Simulation summary

HISS gives titanium lead germanide (Ti4PbGe) (P-6m2) (remark: doubtful: it includes the strain energy of another functional's geometry) an energy of mixing from Ti2Ge and Ti2Pb in the P63/mmc structure of 61.81 meV/atom.

DFT-r2SCAN gives K4SiGeP4 (I222) (+2% uniaxial strain along [001], other dimensions held) a calculated band gap of 1.33 eV.